4H-SiC [P63mc], interstitial W
functional: DFT-HSE06
remark: a lower state may be missing; this method missed its lab check on levels
ZPL (h⁺ capture at q = 0): 1.93 eV
reorganization energy for hole capture by the q = 0 defect: 0.42 eV
mean phonon energy of the q → q + 1 hole-capture transition with q = 0: 77 meV
lower limit of the Huang-Rhys parameter for hole capture at q = 0: 5.4
classical nonradiative hole-trapping barrier (defect charge 0 before capture): 1.36 eV
emission peak energy for radiative hole capture in charge state 0: 1.51 eV

hydrogen interstitial (H_i) in a-In-Ga-Zn-O with In:Ga:Zn = 4:2:3, site average
functional: DFT-HSE06
remark: a learned potential made the glass; probably too shallow; leaves out levels buried in the valence band, so may be too shallow
occupied H single-particle level referenced to the conduction band edge, charge -1: -1.80 eV

amorphous Al2O3 with 7.2 OH per nm², surface Al atom (bonded to 5 O, and to N of the adsorbate; 1.8 Å below the adsorbate-free surface's top heavy atom) beside intact adsorbed SiH(NMe2)3, coverage 0.90 per nm²
functional: PBEsol ΔSCF on r2SCAN+rVV10 geometries
remark: its lab check passed, but had no case like this; one small patch, and a learned potential made the glass; the surface is metastable, as it has a lower form
Al 2p3/2 CLS relative to the substrate component: 0.59 eV

sixth transition state in the aqueous cleavage of the Si-N bond of Si(NH2)2F-NHSiH3 (a cluster model of silicon nitride) by HF2⁻, 1 further explicit water, etchant at 1 mol/L, associative path; at this point: Si-N breaks
functional: B3LYP-D4/C-PCM
Si(central)–N(leaving) bond length: 2.554 Å
magnitude of the imaginary wavenumber: 92 cm-1